monoclinic wolframite scandium orthoniobate, Nb-site Bi, 1 in 4
functional: PBEsol
energy of substitution: 6.9 eV

orthorhombic AuCs3Ge4 [Pmmn, #59]
functional: LDA
theoretical minimum direct band gap: 0.980 eV

TiCoSi [P21/m], (010) surface, 3.6 Å film
functional: PBEsol+SOC
vacuum work function: 3.9 eV

orthorhombic RhAgGeS4 [Imma, #74], S-site Sb (next to 1 Ag, 1 Ge and 2 Rh), 1 in 16
functional: optB86b-vdW
remark: doubtful
net μ_spin per cell: 0.000 μB
max. atomic spin moment ms: 0.000 μB

tetragonal AgAu2 [I4_1/amd, #141], neutral antisite Ag on the Au sublattice (next to 4 Ag and 8 Au), 24-atom cell
functional: r2SCAN
remark: doubtful
electronic density of states near the Fermi level (within about 0.4 eV): 0.287 states/eV per atom

Sc4AgCu [P4/mmm], (110) surface, 6.9 Å film
functional: r2SCAN
vacuum work function: 3.2 eV

hexagonal In3CuAg3 [P6_3/mmc, #194], (0001)-oriented surface, 11.2 Å film
functional: HSEsol
electronic density of states near the Fermi level (within about 0.2 eV): 0.326 states/eV per atom

Mg2C [Fm-3m], (111) surface, 18.8 Å film
functional: BEEF-vdW
conduction band minimum below the vacuum level: 2.5 eV

orthorhombic Al2CuIr [Cmme, #67], neutral antisite Al on the Ir sublattice, 32-atom cell
functional: vdW-DF-cx
electronic density of states near the Fermi level (within about 0.4 eV): 0.243 states/eV per atom

stannite ZnCu2GeTe4, Zn-site Ir, 1 in 5
functional: PBEsol
remark: doubtful
energy of substitution: 1.7 eV

tetragonal Ga4AgBa2Ge3 [P-4m2, #115], neutral Ga self-interstitial, 30-atom cell, from the pure elements
functional: MACE-MPA-0 (machine-learned potential)
defect formation energy: 1.2 eV

rhombohedral Bi2ScNaO6 [R3, #146], neutral O self-interstitial, 30-atom cell, from the pure elements
functional: PBEsol
defect formation energy: 0.7 eV

orthorhombic SnNi2Ce2 [Immm, #71], (010)-oriented surface, 8.6 Å film
functional: r2SCAN
electronic density of states near the Fermi level (within about 0.2 eV): 1.136 states/eV per atom
near-EF spin polarization: 65.80 %
max. atomic spin moment ms: 0.931 μB

TaTi2Sn2Se10 [C2/m]
functional: LDA
electronic density of states near the Fermi level (within about 0.4 eV): 0.373 states/eV per atom

hexagonal FeZrSb [P6_3mc, #186], (11-20)-oriented surface, 4.3 Å film
functional: r2SCAN
net spin moment: 0.8 μB/atom

hexagonal CaSrNI [P-6m2, #187], neutral I monovacancy (next to 6 Sr), 32-atom cell
functional: r2SCAN
net μ_spin per cell: 1 μB
max. atomic spin moment ms: 0.021 μB

trigonal MnHf2Ba3O9 [P-3m1, #164]
functional: HSE06
theoretical electronic band gap: 3.6 eV

L21 GaCo2Ta, (110)-oriented surface, 4.2 Å film
functional: PBEsol
electronic density of states near the Fermi level (within about 0.2 eV): 1.039 states/eV per atom
max. atomic spin moment ms: 0.000 μB

tetragonal Ga3In4N7 [I-4m2, #119], N-site C (site 1 of 4), 14.3% C
functional: r2SCAN
lattice parameter a: 3.359 Å
c: 34.38 Å
average bond length at the dopant site (4 nearest neighbors): 2.128 Å
change in average atomic volume: 1.336 %

K2Pt [Fm-3m], (311) surface, 11.3 Å film
functional: r2SCAN
E_vac − E_VBM: 2.8 eV

Ca2Pt7GaSi3 [I-4m2], neutral Pt vacancy (site 2 of 4), 26-atom cell, from the pure elements
functional: PBEsol
defect formation energy: 2.4 eV

monoclinic Hg2CdZn3O6 [Cm, #8]
functional: r2SCAN
volume: 13 A^3/atom

tetragonal tantalum monoarsenide [I4_1md, #109], Ta-site W, 1 in 18
functional: r2SCAN+D3(BJ)-ATM
energy of substitution: 1.5 eV

monoclinic Hg3SSe2 [Cc, #9], (010)-oriented surface, 19.3 Å film
functional: HSE06
E_vac − E_VBM: 5.8 eV